Simulation summary

With r2SCAN, we obtain for MgCu2ZrTe4 (I-42m) a harmonic mean of the directional hole effective masses of 1.001 m_0.
Calculations on Rb4HgP2 (R-3m) with r²SCAN+SOC yield a harmonic mean of the directional hole effective masses of 2.054 m_0.
With PBEsol+D3(BJ), we obtain for CuAl3Ga2O8 (Imm2) (remark: doubtful: the gap is so narrow that the bands may be inverted) a harmonic mean of the directional hole effective masses of 4.155 m_0.
With PBEsol, we obtain for ordered In0.8Al0.2P (R3m) a harmonic mean of the directional hole effective masses of 0.173 m_0, a Hill-averaged shear modulus GH of 34.28 GPa, a Young's modulus (Voigt–Reuss–Hill average) of 88.45 GPa, an elastic constant C11 of 122.7 GPa and an elastic constant C12 of 47.34 GPa.
With PBEsol+U, we obtain for ZnY4Se7 (Cm) a harmonic mean of the directional hole effective masses of 0.500 m_0.
Calculations on Be2ZnCdSe4 (Pm) with PBEsol+U (remark: doubtful) yield a harmonic mean of the directional hole effective masses of 0.680 m_0.
With HSE06, we obtain for ordered Sn0.2Ge0.7Si0.1 (P1) a harmonic mean of the directional hole effective masses of 0.073 m_0, a highest Gamma-point phonon wavenumber of the calculated cell of 381.8 1/cm and a mixing enthalpy with respect to I-4 Ge9Si and I-4 Sn9Si of 23.80 meV atom⁻¹.
Calculations on lithium hexafluoroniobate (LiNbF6) (C2/m) with r2SCAN (remark: doubtful) yield a harmonic mean of the directional hole effective masses of 3.993 m_0.